Simulation summary

crystal  space group  case  functional  result
CuBe2GaTe4  I-4  temperature: 600, bands: hse06, carriers: holes, doping: 19  perturbation theory (r²SCAN)  electronic permittivity, as AMSET was given it 8.6
ZnAlAsS  R3m  gap: HSE06, wavelength: 589, thickness: 500  r²SCAN+rVV10 with independent particles and HSE06's gap  spread of the onset of absorption between polarisations 0.51 eV; absorption coefficient at 589 nm 0.00 per μm; limiting solar efficiency of a film 500 nm thick 7.9 %; electronic permittivity by independent particles 6.55